DFT results

According to r2SCAN, AgCu8 (I4/mmm) has a V/N of 12.2 A^3/atom.

At the SCAN+rVV10 level, Sc2AlGaN4 (No. 6) (at 5 GPa) shows an electron band mass of 0.32 m_e.

At the HSE06+D3 level, BiSe2 (C2/m) shows a V/N of 27.9 A^3/atom.

According to MACE-MPA-0 (machine-learned potential), Al5RhPt2 (P3m1) has a bulk modulus of 115 GPa.

At the r2SCAN level, Mn2CoPb (No. 216) (on the lattice of Mn2CoGe) shows a mean density of states in a window of roughly ±0.2 eV centred on EF of 0.844 states/eV per atom, an average band velocity magnitude at EF of 2.869 10⁵ m/s, a spin polarization near the Fermi level of -56.85 %, a C11 of 173.0 GPa, a C12 of 199.8 GPa and a C44 of 99.50 GPa.

According to LDA, SnGe (No. 38) has a mean density of states in a window of roughly ±0.2 eV centred on EF of 0.371 states/eV per atom.

According to HSE06, Bi2S3 (No. 159) has a calculated min. direct gap of 1.861 eV and a harmonic mean of the directional hole effective masses of 1.408 m_e. Experiment gives Bi2S3 (Pnma) a smallest direct gap of 1.7 eV (electrodeposited film).

According to HSE06, W2AlInS8 (No. 8) has a calculated min. direct gap of 1.070 eV and a median of the optical transition energies of 2.990 eV.

According to PBEsol, MnAu (P4/mmm) (on the lattice of MnPd) has a mean density of states in a window of roughly ±0.4 eV centred on EF of 0.720 states/eV per atom, a largest local magnetic moment (spin contribution) of 3.466 Bohr magnetons and a μ_orb of the most magnetic element of 0.018 Bohr magnetons. In the lab, unstrained MnAu (CsCl type, tetragonally distorted at room temperature, P4/mmm) shows an ordered moment of 4.6 μB (for Mn, extrapolated to 0 K).

At the EV93 level, Hf5Cr (No. 65) (on the lattice of Ti5Cr) shows a mean density of states in a window of roughly ±0.2 eV centred on EF of 1.007 states/eV per atom.

At the r2SCAN level, PbO (No. 225) (on the lattice of BaO) shows a Hill shear modulus of 22.13 GPa, an E_VRH of 55.76 GPa, a C11 of 53.03 GPa, a C12 of 31.49 GPa and a C44 of 35.70 GPa.

At the r2SCAN level, Sr2Pt4Ga3Al (P-4m2) (-1% uniaxial strain along [001]) shows a ⟨ε⊥⟩ of 0.524 %.

At the PBEsol level, Sr2RuMnO6 (No. 127) (remark: doubtful) shows a ΔEf of -2.14 eV/atom.

At the r2SCAN level, Ti2PtAl3 (No. 194) shows a net spin moment of 0.42 Bohr magnetons per atom.

At the MACE-MPA-0 (machine-learned potential) level, Ti3MoCo2Si3 (No. 38) (+2% biaxial strain in the (001) plane, other dimensions held) shows an E(ε) − E(0) of 13.14 meV atom⁻¹ and an average in-plane stress (σxx + σyy)/2 (tensile > 0) of 7.365 GPa.

According to r2SCAN, Ta3Nb2CrC6 (No. 156) (-1.5% uniaxial strain along [1-100]) has a net spin moment of 0.18 Bohr magnetons per atom.

According to evGW0@r²SCAN, NaCdF3 (Pm-3m) has a calculated min. direct gap of 8.446 eV and a median of the optical transition energies of 16.27 eV.

According to PET-OMAD-S (machine-learned potential), YAu4Cu2 (No. 139) has a C44 of 15.05 GPa, a Poisson's ratio (Hill) of 0.415, a longitudinal sound velocity vl (polycrystalline) of 3.433 km s⁻¹, an isotropic aggregate VS of 1.305 km s⁻¹ and a ΘD (elastic) of 171.2 K.

At the OFR2 level, ZnS (No. 194) shows a strong-absorption edge at α = 10 × 10⁴ cm⁻¹ of 3.076 eV, an optical reflectivity at a wavelength of 589 nm of 18.86 %, a 589 nm refractive index of 2.534, an imaginary refractive index (589 nm) of 0.058, a 193 nm refractive index of 2.077 and an imaginary refractive index (193 nm) of 1.863. In the lab, ZnS (phase not stated) shows a refractive index of 2.356 (Ag-activated).

At the HSE06 level, Pb4HgSe5 (No. 166) shows a density ρ of 8.435 g/cm3, a ⟨dNN⟩ of 3.022 Å, a lattice parameter a of 4.309 Å, a c lattice constant of 52.30 Å and an average of the 6 shortest interatomic distances from the Hg site of 2.920 Å.

According to PBEsol+U, NiCdF6 (No. 148) (+2% uniaxial strain along [0001], other dimensions held) has a calculated min. direct gap of 1.915 eV.

At the TASK level, CdTe (No. 164) shows a harmonic mean of the directional hole effective masses of 0.685 m_e. Measurements on CdTe (zincblende, F-43m) find a hole mass of 0.66 m_e.

At the r²SCAN+D3(BJ) level, WV2S2Se4 (No. 156) (spins alternating (11-20) planes) shows a net spin moment of 0.00 Bohr magnetons per atom.

At the PBEsol level, In4C2SSe (No. 82) shows a C13 of 68.85 GPa, a C33 of 110.1 GPa, a C44 of 51.81 GPa, a Poisson's ratio (Hill) of 0.309, a longitudinal sound velocity vl (polycrystalline) of 4.749 km s⁻¹ and an isotropic aggregate VS of 2.495 km s⁻¹.

At the HSE06 level, Cu4AgAl5 (P4/mmm) (+1.2% uniaxial strain along [110]) shows a mean density of states in a window of roughly ±0.2 eV centred on EF of 0.254 states/eV per atom, an E(ε) − E(0) of 1.020 meV atom⁻¹ and a uniaxial stress (tension positive) of 1.902 GPa.

According to r2SCAN, Zr2N2O (C2/m) (+3% biaxial strain in the (100) plane, other dimensions held) has a ⟨dNN⟩ of 2.174 Å, a shortest center-to-vertex distance in the O coordination polyhedron of 2.239 Å and a distance from O to its farthest first-shell neighbor of 2.471 Å.

At the PBEsol level, Pb4SnSe2Te3 (No. 166) (+0.75% biaxial strain in the (0001) plane) shows a V/N of 31.1 A^3/atom.

According to PET-MAD-S 1.6 (machine-learned potential), Ta4Nb3 (No. 191) has a ΔEf of 0.12 eV/atom.

According to r2SCAN, MnPt6Ni5 (No. 71) has a density ρ of 15.67 g/cm3, a ⟨dNN⟩ of 2.622 Å, a lattice parameter a of 3.854 Å, a unit-cell parameter b of 7.240 Å, a c lattice constant of 11.53 Å and an average of the 12 shortest interatomic distances from the Mn site of 2.686 Å.

According to SevenNet-0 (machine-learned potential), KSrGeO3F (No. 187) has a ΔEf of -2.22 eV/atom.

At the SevenNet-l3i5 (machine-learned potential) level, Co3PtPdNi7 (No. 47) shows a lowest Γ-point phonon frequency excluding acoustic modes (imaginary reported as negative) of 85.48 cm⁻¹.

At the HLE17 level, SnHgZn2S4 (I-42m) shows an electron band mass of 1.26 m_e.